PbSn2S2I2 (C2/m) / SCAN+rVV10 / energy relative to the composition-weighted average of Pb3S2I2 and Sn3S2I2 in their C2/m forms -7.400 meV/atom